First-principles data

crystal & system & method & remark & result \\
\hline
interstitial F at the Σ9 (221)[1-10] symmetric tilt grain boundary in fluorite CoSi2 & areal solute density 0.79 atoms/nm² & RPBE & not checked against measurements & most-stable-site segregation energy, bulk CoSi$_{2}$ same-site reference, negative when bound -0.46 eV \\
aluminum-doped Ga$_{2}$O$_{3}$ in the α (R-3c) phase (Al on 3.12% of Ga sites, 1.3×10²¹ Al atoms per cm³) & periodically doped with neutral impurities, r2SCAN cell parameters from before doping & r2SCAN & not checked against measurements & mean linear strain ε$_{lin}$ if the fixed-cell constraint were released -0.132 %; relative change in lattice parameter c on relaxing the cell -0.104 %; lattice strain perpendicular to the c axis upon cell relaxation -0.147 %; relative change in lattice parameter per unit dopant concentration -1.02 Å³; computed strain-only band gap change ΔE$_{g}$ on doping 0.045 eV \\
amorphous In-Ga-O with In:Ga = 1:2 & O atom (neighbours Ga at 1.82 Å (which has 4 O), In at 2.21 Å (7 O), In at 2.22 Å (5 O); 2.97 Å from the defect) at an O vacancy (charge 0; the missing O was bonded to 1 In and 2 Ga; nearest metals In at 1.7 Å, Ga at 1.8 Å, Ga at 2.8 Å, Ga at 3.1 Å and In at 3.3 Å) & HSE06 ΔSCF on r2SCAN geometries & not checked against measurements; a learned potential made the glass; includes a lasting rearrangement of the glass & O 1s XPS binding energy shift vs. the mean over O atoms in the defect-free film -0.85 eV \\
O_i near the Al$_{2}$O$_{3}$/GaAs(001) interface with Ga termination & 2.4 Å into the GaAs from interface 2, the lower cation-terminated (001) face of GaAs against Al2O3, bonded to 1 As + 1 Ga at charge 0, bonded to 4 Ga at charge -2, Fermi level at the VBM of GaAs, against O2 molecules & HISS & one site in one model; its depth differs with its charge; not checked against measurements & defect formation energy E$_{f}$ for q = -1 1.75 eV; defect formation energy E$_{f}$ for q = -2 2.02 eV \\
the reaction MoO2Br2* → MoOBr2* + O* on Mo(321) precovered with 10.8 H per nm² & 1.11 nm² cell & rev-vdW-DF2 & this method missed its lab check on clean surfaces' barriers; further bonds break past the saddle & TS energy vs. gas-phase reactant -4.52 eV; ΔΔE_TS (covered − clean, each vs. gas phase) 1.73 eV \\
Si(111), with one H on each top Si atom & ordered monolayer of the alkene C8H3F5 (Si-H* + R-CH=CH2 → Si-CH2CH2R*, R = pentafluorophenyl), 2.61 molecules per nm², 1 per cell & r2SCAN+rVV10 on rev-vdW-DF2 geometries & this kind of calculation missed its lab check; such changes were mostly too negative & ΔΦ (vacuum level shift, no band bending) 0.86 eV \\
bare Rh(111) & band of the Rh-O stretch of O bonded to Mo and Rh (one mode per cell) at the reacting site after the step MoO2Cl* → MoO2* + Cl* (earlier: MoO2Cl2 dissociates at its bond to Cl), 1.0 nm² cell & rev-vdW-DF2 & such values missed their lab check in r2SCAN+rVV10; the product may have lower forms & harmonic frequency ω 337 1/cm \\
clean Ge(001)-2×1, strained by −3.0% in its plane & neutral Al atom on Ge's site, 1.20 nm² cell & HSE06-D3(BJ)//r2SCAN+rVV10 & r2SCAN+rVV10 missed its lab check & segregation energy from the ninth to the top atomic layer, negative if favourable -0.37 eV; E(layer 2) − E(layer 9) -0.06 eV; segregation energy from the ninth to the third atomic layer (between the dimer rows), negative if favourable -0.21 eV; ΔE$_{seg}$ (L9 → L3, sub-dimer-row site), <0 favourable -0.10 eV; segregation energy from the ninth to the fourth atomic layer (between the dimer rows), negative if favourable -0.10 eV; segregation energy to the 4th atomic layer from the 9th, under a dimer row (negative = energetically favored) 0.03 eV \\